Al4P3N (Pm-3m, #221) by HISS (remark: doubtful: the cell and its end members may not have kept one structure) → energy of mixing from AlN and AlP in the Fm-3m structure 450.0 meV/atom
Al2PN (P4/mmm) by HISS (remark: doubtful: the cell and its end members may not have kept one structure) → energy of mixing from AlN and AlP in the Fm-3m structure 703.5 meV/atom